DFT results

formula, space group, functional, remark, E_form [eV per atom]
Ag₂CuSn₃, "R-3c, No. 167", WC, doubtful: it includes the strain energy of another functional's geometry, 0.00
Mo₃Ta₄, "C2/m, No. 12", MACE-MPA-0 (machine-learned potential), -, -0.17
PbMg₃H₂, "Cmcm, No. 63", r2SCAN+SOC, -, -0.17
Mo₄Ti, "I4/m, No. 87", HSE06 hybrid DFT, doubtful: it includes the strain energy of another functional's geometry, -0.10
Fe₂Cu₂Sr₃O₅Se₂, "I4/mmm, No. 139", DFT-LDA, doubtful: it includes the strain energy of another functional's geometry, -1.92
Al₃ReZr₃Si₂, "P-62m, No. 189", BLYP, -, -0.53
Ir₂Ni₂GeSi, "P4/mmm, No. 123", MACE-MPA-0 (machine-learned potential), -, -0.27
Ni₃Hf₂Y₂, "R-3m, No. 166", DFT (PBEsol), -, -0.32
LiNbRuGe, F-43m, DFT-LDA, -, -0.47
Ga₃CuPd₄La₂, "P-4m2, No. 115", mBEEF, doubtful: it includes the strain energy of another functional's geometry, -0.86
HgPt₂Sc, "P4/mmm, No. 123", PET-MAD-S 1.6 (machine-learned potential), -, -0.81
InNiSc₂O₆, "R3, No. 146", optB88-vdW, doubtful: it includes the strain energy of another functional's geometry, -2.58
Zn₃SnSe₄, "I4/mmm, No. 139", r2SCAN meta-GGA, -, -0.46
xenon dibromide, "I4/mmm, No. 139", r2SCAN+D4, -, -0.10
CrSi2-type tantalum digermanide, -, MS1, -, -0.28
BeCd5Se6, P3m1, MS0, doubtful: it includes the strain energy of another functional's geometry, -0.59
SnPbMgSe₃, "P3m1, No. 156", DFT (PBEsol), -, -0.71
AlGaPd₂Sr, "I-4m2, No. 119", DFT-LDA, -, -0.71
trirutile WNbLiO₆, -, DFT-LDA, doubtful: it includes the strain energy of another functional's geometry, -2.75
Ga₄InCu₂, "C2/m, No. 12", DFT (PBEsol), -, 0.02
Al₄CuPtCa₂, "Amm2, No. 38", DFT (PBEsol), -, -0.60
Ir₂YGeP, "I4mm, No. 107", MACE-MPA-0 (machine-learned potential), -, -0.89
CdHg4Se3STe, C2221, DFT (PBEsol), doubtful: it includes the strain energy of another functional's geometry, -0.24
Fe₂Mo₃, "P4/mmm, No. 123", DFT (PBEsol), -, 0.17